AlIn$_2$MgSr (I-4m2, #119) was studied in DFT (r2SCAN), where its compression modulus equals 46 GPa. Within DFT (r2SCAN), GaPt$_2$Pd$_4$ (P1, #1) is found to have a calculated band gap of 0.0 eV. Within DFT (r2SCAN), CuSc$_8$C$_4$ (I4/m, #87) is found to have an electric field gradient (EFG) V$_{zz}$ at copper nuclei of 0.94 ×10²¹ V/m², a η of the EFG at Cu of 0.00, a magnitude of C$_Q$(Cu) of 4.98 MHz, a highest nuclear quadrupole resonance frequency of copper of 2.49 MHz, an electric field gradient (EFG) V$_{zz}$ at carbon nuclei of 0.80 ×10²¹ V/m² and a η of the EFG at C of 0.30. InAuSc$_2$ (P4/mmm, #123) was studied in DFT (r2SCAN), where its rigidity modulus equals 37.8 GPa, its Young modulus equals 99.3 GPa, its Poisson's ratio σ equals 0.31, its density equals 7.96 g/cm^3, its bulk modulus B equals 88.6 GPa and its universal anisotropy index A^U equals 1.3. SrFe2(PO4)2 (P21/c) was studied in r2SCAN+U, where its stiffness matrix element C$_{11}$ equals 147 GPa, its stiffness matrix element C$_{12}$ equals 43.0 GPa, its stiffness matrix element C$_{13}$ equals 59.5 GPa, its stiffness matrix element C$_{22}$ equals 140 GPa, its stiffness matrix element C$_{23}$ equals 48.8 GPa and its stiffness matrix element C$_{33}$ equals 158 GPa. IrPtNaO$_4$ (Imma, #74) was studied in r2SCAN + SOC, where its r2SCAN band gap with spin-orbit coupling equals 0.72 eV. Within DFT (r2SCAN), PaCoON (P4/mmm, #123) is found to have a ΔE$_f$ of -1.6 eV atom⁻¹. Within DFT (r2SCAN), Mg6Pd5As (Immm) is found to have a R at λ = 450 nm of 62 %, a R at λ = 550 nm of 65 %, a R at λ = 633 nm of 66 % and a R at λ = 650 nm of 67 %. Within r2SCAN+rVV10, C22H24Eu2O16 (P-1) is found to have a mean atomic volume of 10 Å^3/atom. Zr$_2$Mg$_2$BaO$_7$ (I4/mmm, #139) was studied in DFT (r2SCAN), where its average Bader volume per Ba atom equals 22.9 Å^3, its average Bader volume per Mg atom equals 4.8 Å^3, its average Bader volume per Zr atom equals 9.8 Å^3 and its average Bader volume per O atom equals 14.6 Å^3. Co2Rh (Cm) was studied in DFT (r2SCAN), where its net spin moment equals 1.5 μ_B/atom. Within DFT (r2SCAN), TiU$_2$Na$_3$N$_6$ (C2/m, #12) is found to have an absolute local spin moment on U including SOC of 0.37 μ_B. Within r2SCAN+rVV10, C$_{22}$H$_{46}$N$_6$S$_2$ (P-1, #2) is found to have an energy above the convex hull of 94 meV/atom, an E$_{coh}$ of 4.26 eV atom⁻¹ and a density of 1.25 g/cm^3. C$_{15}$H$_5$BBr$_6$F$_2$N$_2$ (C2/c, #15) was studied in r2SCAN+rVV10, where its ΔE$_f$ equals -0.2 eV atom⁻¹. Within DFT (r2SCAN), Hf$_2$Sc$_3$YN$_6$ (C2/m, #12) is found to have a colour parameter L* of 41, a redness (a*) of 65, a colour coordinate b* of -6 and a CIELAB chroma C* of 65. ZrTeS4 (C2/m) was studied in hybrid DFT (HSE06), where its calculated minimum direct band gap equals 1.41 eV, its calculated SOC-corrected band gap equals 1.29 eV and its calculated direct gap E$_g$,dir with spin-orbit coupling included equals 1.29 eV.